Within DFT-r2SCAN, an O atom (bonded to 2 Ga and 1 Zn; 3.58 Å from the defect) at an O vacancy holding one H (charge +1; as H on metal; the missing O was bonded to 1 In and 2 Zn; nearest metals Zn at 1.8 Å, In at 2.2 Å, Zn at 2.9 Å, Ga at 3.1 Å and Ga at 3.2 Å) in reduced-density amorphous InGaZnO4 (ρ = 5.24 g cm⁻³) (remark: such values missed their lab check; a learned potential made the glass) is found to have a ¹⁷O quadrupole coupling constant (C_Q) of 5.49 MHz and an EFG asymmetry parameter η of 0.22.